Li11Si6As5Te22 (P1), gap: HSE06, wavelength: 589, thickness: 30 by r2SCAN+rVV10 with independent particles and HSE06's gap, where absorption reaches 1 per μm (remark: by direct transitions alone, 0.09 eV above the indirect gap) -> absorption onset (α = 1 μm⁻¹) 1.75 eV
rock-salt silver monobromide (Fm-3m, cubic) by optB86b-vdW -> net spin moment 0.0 μ_B/atom
CrTeCl (I41md) by r2SCAN+rVV10 -> atomic volume 25 Å^3/atom
YBi3O2S4 (P4mm) by DFT-HSE06 -> computed Eg (direct) 1.01 eV
NaI2O4F3 (C2/m, monoclinic) by DFT-r2SCAN -> optical dielectric constant calculated with r2SCAN 3.05
Na4UO5 (I4/m, tetragonal) by DFT-r2SCAN -> computed Eg (direct) 2.44 eV
LuZrCN (R3m) by DFT-r2SCAN -> enthalpy of formation -1.4 eV atom⁻¹
KIn2AlF6 (R3, rhombohedral) by a learned potential, harmonic, on a structure that the potential relaxed and DFT didn't -> frequency of the softest zone-centre optic mode with a machine-learning interatomic potential (negative when imaginary) 61 cm⁻¹, highest zone-centre mode wavenumber from an ML force field neglecting LO/TO splitting 567 cm⁻¹, minimum phonon frequency over cell-doubling q-points with a machine-learned interatomic potential (negative values denote imaginary frequencies) -20 cm⁻¹, most negative phonon frequency (MLIP, 0 if no imaginary modes) -21 cm⁻¹, upper limit of the phonon spectrum predicted by an ML potential 638 cm⁻¹
KPt3(CN)7 (C222_1, orthorhombic) by DFT-HSE06 -> computed bandgap energy 2.3 eV
Ba2ZrS4 (I4/mmm, tetragonal) by an independent-particle absorption spectrum (r2SCAN+rVV10, shifted to HSE06's gap) -> refractive-index anisotropy at 589 nm 0.024, real part of the complex refractive index at 589 nm 2.79, computed absorption onset relative to the band gap 0.31 eV
NaBaAu2Sb2 (P-3m1, trigonal) by DFT-PBEsol -> mass per unit volume 8.28 g cm⁻³, total DOS at the Fermi energy 0.55 per eV per atom
gallium sesquiselenide (R-3m, rhombohedral) by r2SCAN+rVV10 -> enthalpy of formation -0.5 eV atom⁻¹; vs lab value: Ga2Se3 (cubic, F-43m): formation enthalpy -408.8 kJ/mol (298 K)